Simulation summary

H-terminated Si(001)-(2×1), reaction SiH4(g) + H* → SiH3* + H2(g) (exchange with a surface group; the molecule's Si atom gives one of its own H atoms to the leaving group, and takes the surface's) at a surface Si atom, surface cell area 2.36 nm²; transition-state theory on rev-vdW-DF2//r2SCAN+rVV10 (remark: not checked against measurements); log10 of the rate of crossing the barrier in s⁻¹ (from the gas at 1 Torr, per free site, 400 °C) -10.3; log10 of the rate of crossing the barrier in s⁻¹ (from the gas at 1 Torr, per free site, 600 °C) -6.6; log10 of the rate of crossing the barrier in s⁻¹ (from the gas at 1 Torr, per free site, 800 °C) -4.2; log10 of the rate of crossing the barrier in s⁻¹ (from the gas at 1 Torr, per free site, 1000 °C) -2.6